First-principles data

[rev-vdW-DF2] hexagonal AsS [P63/mmc]: D(E) averaged from about 0.2 eV below to about 0.2 eV above EF = 0.475 states/eV per atom, mean magnitude of the group velocity on the Fermi surface = 8.617 10⁵ m/s, E − E(P21/c) = 354.5 meV atom⁻¹
[GGA-PBEsol] orthorhombic LiO4Cl [Cmcm]: conduction-band effective mass = 0.82 m₀
[GGA-PBEsol] 4H-Ag, +1.5% [1-100] uniaxial strain, lateral dimensions fixed: lowest zone-center optical phonon frequency (negative if imaginary) = 50.92 1/cm
[GGA-PBE] GaVTe4 [P2/m], -1.5% uniaxial strain along [001]: D(E) averaged from about 0.4 eV below to about 0.4 eV above EF = 0.605 states/eV per atom, max. atomic spin moment ms = 1.178 μ_B
[optB88-vdW] tetragonal LaPdInO4 [I4mm] (remark: doubtful): D(E) averaged from about 0.2 eV below to about 0.2 eV above EF = 0.105 states/eV per atom
[GGA-PBEsol] hexagonal Cr2SbTe [P-6m2]: unit cell dimension a = 3.991 angstrom, lattice parameter c = 5.774 angstrom, ρ = 7.367 g/cc, mean distance to the closest neighbouring atom = 2.715 angstrom
[MACE-MPA-0 (machine-learned potential)] orthorhombic ScHf2Nb [Pmm2], +1.5% (001) biaxial strain: E(ε) − E(0) = 4.860 meV atom⁻¹, average of the two in-plane principal stresses (tension taken as positive) = 2.414 GPa
[RPBE] tetragonal La2RuAlO6 [P4/mmm]: D(E) averaged from about 0.2 eV below to about 0.2 eV above EF = 0.282 states/eV per atom
[rSCAN] tetragonal TaSbO5 [I4mm] (remark: doubtful): direction-averaged hole mass mh (harmonic mean) = 1.479 m₀
[GGA-PBEsol] trigonal NbMoCSi [P3m1]: volume = 13.0 Å³/atom
[GGA-PBEsol] La4Hf3O12 [R-3]: computed Eg^dir = 4.252 eV
[GGA-PBE] monoclinic TaNb2W3C5 [Cm]: D(E) averaged from about 0.4 eV below to about 0.4 eV above EF = 0.392 states/eV per atom
[LDA] hexagonal ZnTe [P63mc]: c33 = 99.95 GPa, c44 = 17.98 GPa
[rev-vdW-DF2] rhombohedral ScCuH2F2 [R3m]: formation energy per atom = -1.47 eV atom⁻¹
[PET-OMAD-S (machine-learned potential)] orthorhombic RhAuGe2 [Pmn21]: compression modulus = 142 GPa
[r²SCAN] tetragonal PbLaAlO4 [I4mm]: c33 = 214.8 GPa, c44 = 35.00 GPa, Poisson's ratio (Voigt–Reuss–Hill average) = 0.342, speed of sound (longitudinal, polycrystalline) = 5.384 km/s, S-wave velocity of the polycrystalline material = 2.641 km/s, elastic Debye temperature θD = 376.2 K
[rSCAN] orthorhombic SnGeSi2O8 [Imm2]: computed Eg^dir = 3.310 eV
[GGA-PBEsol] Ag2CuSn [Pmn21], +2.25% shear strain between [001] and [100]: mean distance to the closest neighbouring atom = 2.799 angstrom, min. Sn–1NN distance = 2.800 angstrom, maximum first-shell Sn–neighbour separation r_max = 2.970 angstrom
[GGA-PBEsol] tetragonal Pt3Fe5 [P4mm], pressure: 12 GPa: ρ = 14.82 g/cc, mean distance to the closest neighbouring atom = 2.474 angstrom, average of the 12 shortest interatomic distances from the Pt site = 2.672 angstrom
[GGA-PBE] tetragonal TaO2F [P4/mmm], -1.2% uniaxial strain parallel to [001]: unit cell dimension a = 3.889 angstrom, lattice parameter c = 4.059 angstrom, ρ = 6.273 g/cc, mean distance to the closest neighbouring atom = 1.966 angstrom, min. F–1NN distance = 2.030 angstrom, maximum first-shell F–neighbour separation r_max = 2.030 angstrom
[GGA-PBEsol] rhombohedral Mg2TiGeO6 [R3], +1.6% uniaxial strain parallel to [0001]: direction-averaged hole mass mh (harmonic mean) = 1.443 m₀, E(ε) − E(0) = 1.867 meV atom⁻¹, uniaxial stress (tension positive) = 3.866 GPa
[GGA-PBE] Au: c44 = 27.77 GPa; vs expt.: C44 = 42 GPa (fcc, 298 K)
[GGA-PBEsol] CuGaW2O8 [P2], -2.4% uniaxial strain along [001]: volume = 10.6 Å³/atom
[HSE] LaYSc2O6 [P4/mmm]: computed Eg^dir = 4.036 eV